Computed values

HSE06 run on Ba₃Ge₂Te₆ (No. 167) finished: energy of formation = -1.17 eV/atom
r2SCAN run on Ca₃InO (No. 221) finished: energy of formation = -1.57 eV/atom